Computed values

Q: What does LDA give for neutral Ge on the Ir site in IrPd2NiGe2 in P-4m2 (24-atom cell, from the pure elements) (remark: doubtful: it includes the strain energy of another functional's geometry)?
A: The ΔEf is 1.16 eV.

Task: estimate the PBEsol+D3(BJ) result for a neutral K vacancy defect in KPb2 in Fd-3m (24-atom cell, K-rich).
Answer: ΔEf 2.07 eV

Task: estimate the PBEsol result for a neutral Ga vacancy (4-fold site) in inverse spinel MgGa2O4 in Imma (28-atom cell, from the pure elements).
Answer: ΔEf 9.88 eV

Task: estimate the PBE+D3 result for neutral Ge on the Sn site (site 2 of 2) in SnGe2 in P3m1 (24-atom cell, Sn-rich) (remark: doubtful: it includes the strain energy of another functional's geometry).
Answer: ΔEf -0.29 eV

Q: What does LDA give for neutral S on the Se site in Zn2Hg2S3Se in Pmm2 (32-atom cell, from the pure elements) (remark: doubtful: it includes the strain energy of another functional's geometry)?
A: The ΔEf is -0.15 eV.

Q: What does r2SCAN give for a neutral Ir vacancy defect in A15 Nb3Ir (32-atom cell, Nb-rich)?
A: The ΔEf is 3.62 eV.

Q: What does PBE+D3 give for a neutral As vacancy defect (site 4 of 4) in GaAl2BAs4 in Pm (32-atom cell, from the pure elements) (remark: doubtful: it includes the strain energy of another functional's geometry)?
A: The ΔEf is 3.26 eV.

Task: estimate the SevenNet-0 (machine-learned potential) result for a neutral O vacancy (3-fold site) in Zr3GeO8 in I-42m (24-atom cell, from the pure elements).
Answer: ΔEf 6.02 eV

Task: estimate the r²SCAN+rVV10 result for neutral Y on the Sc site in Y3Sc4InN8 in Pmmm (32-atom cell, from the pure elements).
Answer: ΔEf 0.21 eV

Task: estimate the PBE result for a neutral S vacancy (site 3 of 3) in HfMoS3Te in P3m1 (24-atom cell, from the pure elements) (remark: doubtful: it includes the strain energy of another functional's geometry).
Answer: ΔEf 3.29 eV

Q: What does LAK give for a neutral As vacancy in Al4P3As in R3m (32-atom cell, from the pure elements) (remark: doubtful: it includes the strain energy of another functional's geometry)?
A: The ΔEf is 4.67 eV.

Task: estimate the MACE-MPA-0 (machine-learned potential) result for a neutral S vacancy (site 2 of 2) in a sheet of Zr2S2SeTe (36-atom cell, from the pure elements).
Answer: ΔEf 2.57 eV